{"formula": "adsorbed SiH(CH3)2 on Ir(111)", "xc": "rev-vdW-DF2", "remark": "some starts fell apart, so it may be short-lived", "adsorbate net charge from Bader charge analysis [e]": 0.47, "adsorbate-induced work function change, one adsorbate per 1.03 nm² [eV]": -0.39, "top harmonic vibrational frequency of the adsorbed species [cm⁻¹]": 3001}
{"formula": "SiCl4 on O-precovered Mo(110) (half monolayer, threefold hollows, 2×1 periodicity)", "case": "undissociated, 0.89 molecules/nm²", "xc": "r2SCAN+rVV10", "remark": "at best metastable, as a reacted form is lower in r2SCAN+rVV10", "Q_Bader(adsorbate), net [e]": 0.00, "ΔWF on adsorption [eV]": -0.37}
{"formula": "Ru(cyclo[CCHCHCHCHCH])(chd) adsorbed on Ru(0001) precovered with 3.8 CO per nm²", "case": "1.59 nm² cell, chd: 1,3-cyclohexadiene", "xc": "rev-vdW-DF2", "adsorbate net charge from Bader charge analysis [e]": -0.10, "adsorption-induced work function shift Δφ [eV]": -0.92, "top harmonic vibrational frequency of the adsorbed species [cm⁻¹]": 3091}
{"formula": "AlH(CH2CHCH2) on the Al/Ni-terminated (110) surface of NiAl", "xc": "rev-vdW-DF2", "adsorbate net charge from Bader charge analysis [e]": 0.56, "adsorbate-induced work function change, one adsorbate per 0.94 nm² [eV]": -0.51, "top harmonic vibrational frequency of the adsorbed species [cm⁻¹]": 3131}
{"formula": "BF3 adsorbed on the hydroxylated monoclinic ZrO2 (-111) surface (4.5 bridging OH/nm²)", "case": "undissociated, 0.75 molecules/nm²", "xc": "r2SCAN+rVV10", "remark": "a bond of the surface opens", "Q_Bader(adsorbate), net [e]": -0.06, "vacuum level shift upon adsorption [eV]": 0.32}
{"formula": "acetone adsorbed on bare monoclinic WO3(001)", "case": "undissociated, 0.92 molecules/nm²", "xc": "r2SCAN+rVV10", "Q_Bader(adsorbate), net [e]": 0.10, "vacuum level shift upon adsorption [eV]": -1.30}
{"formula": "H2/Cu2O(111), clean surface", "case": "undissociated, 0.81 molecules/nm²", "xc": "r2SCAN+rVV10", "remark": "distant slab atoms move, so it may depend on the cell's size; the surface is metastable, as it has a lower form", "Q_Bader(adsorbate), net [e]": 0.02, "vacuum level shift upon adsorption [eV]": -0.31}
{"formula": "SiBr(ads) on Si-terminated TiSi2(111), C54 phase", "xc": "rev-vdW-DF2", "adsorbate net charge from Bader charge analysis [e]": -0.38, "adsorbate-induced work function change, one adsorbate per 1.36 nm² [eV]": 0.10, "top harmonic vibrational frequency of the adsorbed species [cm⁻¹]": 432}
{"formula": "CH3CHOH adsorbed on Rh(111)", "xc": "rev-vdW-DF2", "adsorbate net charge from Bader charge analysis [e]": -0.05, "adsorbate-induced work function change, one adsorbate per 1.01 nm² [eV]": -0.65, "top harmonic vibrational frequency of the adsorbed species [cm⁻¹]": 3492}
{"formula": "dicobalt hexacarbonyl tert-butylacetylene adsorbed on Si(100)-(2×1), with one Cl on each dimer atom", "case": "undissociated, 0.42 molecules/nm²", "xc": "r2SCAN+rVV10", "Q_Bader(adsorbate), net [e]": -0.01, "vacuum level shift upon adsorption [eV]": 0.16}
{"formula": "PH adsorbed at the (011) face of IrSi with Si termination (axis convention b < a < c)", "xc": "rev-vdW-DF2", "adsorbate net charge from Bader charge analysis [e]": -0.21, "adsorbate-induced work function change, one adsorbate per 1.57 nm² [eV]": -0.08, "top harmonic vibrational frequency of the adsorbed species [cm⁻¹]": 2236}
{"formula": "benzene adsorbed on bare α-Al2O3(0001)", "case": "undissociated, 0.73 molecules/nm²", "xc": "r2SCAN+rVV10", "Q_Bader(adsorbate), net [e]": 0.03, "vacuum level shift upon adsorption [eV]": -0.42}
{"formula": "imidazole adsorbed on dried amorphous SiO2, with strained, exposed Si and 1.4 free OH per nm²", "case": "undissociated, 0.69 molecules/nm²", "xc": "r2SCAN+rVV10", "remark": "one small patch, and a learned potential made the glass; the surface is metastable, as it has a lower form", "Q_Bader(adsorbate), net [e]": 0.07, "vacuum level shift upon adsorption [eV]": -1.58}
{"formula": "RuCp2 adsorbed on θ-TaN(0001), with a full layer of NH in the places of the next N", "case": "undissociated, 1.12 molecules/nm²", "xc": "r2SCAN+rVV10", "remark": "an idealized termination", "Q_Bader(adsorbate), net [e]": -0.01, "ΔWF on adsorption [eV]": -0.05}
{"formula": "PH adsorbed on Si-terminated Mo5Si3(110)", "xc": "rev-vdW-DF2", "remark": "some starts fell apart, so it may be short-lived", "adsorbate net charge from Bader charge analysis [e]": -0.70, "adsorbate-induced work function change, one adsorbate per 1.01 nm² [eV]": -0.27, "top harmonic vibrational frequency of the adsorbed species [cm⁻¹]": 2282}
{"formula": "C2 on the Ni/Si-terminated NiSi(111) surface at an initial Si adatom coverage of 13.0 nm⁻²", "case": "cell cross-section 1.16 nm^2", "xc": "rev-vdW-DF2", "remark": "the surface itself rearranges", "adsorbate net charge from Bader charge analysis [e]": -2.71, "adsorption-induced work function shift Δφ [eV]": -0.09, "top harmonic vibrational frequency of the adsorbed species [cm⁻¹]": 1318}
{"formula": "Al(N(CH3)3) adsorbed on Cu(111)", "xc": "rev-vdW-DF2", "adsorbate net charge from Bader charge analysis [e]": 1.31, "adsorbate-induced work function change, one adsorbate per 0.9 nm² [eV]": -2.42, "top harmonic vibrational frequency of the adsorbed species [cm⁻¹]": 3037}
{"formula": "Sc(CH3C(O)CHC(CH2)O)(acac)2 adsorbed on Sc/Si-terminated ScSi(010) (axes c < a < b)", "case": "acac: acetylacetonate", "xc": "rev-vdW-DF2", "remark": "the program warned about an electronic state", "adsorbate net charge from Bader charge analysis [e]": -2.32, "adsorbate-induced work function change, one adsorbate per 1.6 nm² [eV]": 0.17, "top harmonic vibrational frequency of the adsorbed species [cm⁻¹]": 3094}
{"formula": "CCHCHCC on the Al/Ir-terminated (110) surface of IrAl", "xc": "rev-vdW-DF2", "adsorbate net charge from Bader charge analysis [e]": -1.60, "adsorbate-induced work function change, one adsorbate per 1.02 nm² [eV]": -0.53, "top harmonic vibrational frequency of the adsorbed species [cm⁻¹]": 3087}
{"formula": "Ru(EtCp)2 adsorbed on TiN(111), with a full layer of O in the places of the next N, and H on one O in three", "case": "coverage 0.62 per nm², intact", "xc": "r2SCAN+rVV10", "remark": "an idealized termination", "Q_Bader(adsorbate), net [e]": 0.05, "ΔWF on adsorption [eV]": -0.10}
{"formula": "CH3NH on Si-terminated TaSi2(10-12)", "xc": "rev-vdW-DF2", "adsorbate net charge from Bader charge analysis [e]": -0.70, "adsorbate-induced work function change, one adsorbate per 1.53 nm² [eV]": -0.48, "top harmonic vibrational frequency of the adsorbed species [cm⁻¹]": 3324}
{"formula": "SiCl4 adsorbed on Ge(110), with one H on each top Ge atom", "case": "coverage 0.74 per nm², intact", "xc": "r2SCAN+rVV10", "Q_Bader(adsorbate), net [e]": -0.01, "vacuum level shift upon adsorption [eV]": -0.03}
{"formula": "H2 adsorbed on the Si-terminated CoSi2(111) surface precovered with 13.5 Si atoms/nm²", "case": "cell cross-section 1.12 nm^2", "xc": "rev-vdW-DF2", "adsorbate net charge from Bader charge analysis [e]": -0.01, "adsorption-induced work function shift Δφ [eV]": -0.01, "top harmonic vibrational frequency of the adsorbed species [cm⁻¹]": 4259}
{"formula": "HCl/hydroxylated m-HfO2(-111), OH density 2.3 nm⁻² terminal and 2.3 nm⁻² bridging", "case": "undissociated, 0.76 molecules/nm²", "xc": "r2SCAN+rVV10", "remark": "at best metastable, as a reacted form is lower in r2SCAN+rVV10", "Q_Bader(adsorbate), net [e]": 0.00, "vacuum level shift upon adsorption [eV]": 0.04}